DFT results

Formula	Symmetry	Method	Result
CuInSeS	I212121	r²SCAN+rVV10	κ_ph,a (300 K, r2SCAN BTE) 7.03 W m-1 K-1; b-axis lattice thermal conductivity at 300 K from the Boltzmann transport equation with r2SCAN 6.86 W m-1 K-1; phonon thermal conductivity along the c axis at 300 K from r2SCAN Boltzmann transport calculations 6.46 W m-1 K-1; κ-weighted median phonon MFP (r2SCAN, BTE, 300 K) 199.5 nm; average LTC at 300 K excluding isotope scattering, from r2SCAN Boltzmann transport calculations 6.83 W m-1 K-1; 4ph share of heat-carrying phonon scattering at T = 300 K in vdW-corrected r2SCAN 18.7 %
lisiguangite (BiCuPtS₃)	-	hybrid DFT (HSE06)	computed energy gap 1.28 eV